First-principles data

Calculations on a free-standing HfO<sub>2</sub> slab (parent phase: polar orthorhombic Pca21, orientation: (011), cation layers: 16) (polar along c, both faces bare and identified by their as-cleaved polarity) with r2SCAN+rVV10 (remark: not checked against measurements; the film left that phase as it relaxed, and what it became depends on the search; the phase may yet survive in DFT; a lower form may have been missed) yield an eff. coordination no., cation layer 13 from the positive-polarization side of 6.4, an eff. coordination no., cation layer 14 from the positive-polarization side of 6.3, an eff. coordination no., cation layer 15 from the positive-polarization side of 6.5 and an eff. coordination no., cation layer 16 from the positive-polarization side of 5.7.